formula; case; method; on-site force constant of Ca (softest direction) [eV/Å²]; on-site force constant of Ca (intermediate direction) [eV/Å²]; on-site force constant of Ca (stiffest direction) [eV/Å²]
3C-SiC; Ca substitutional on Si, charge state -1, 1 unpaired electron; r²SCAN; 14.8; 14.8; 17.2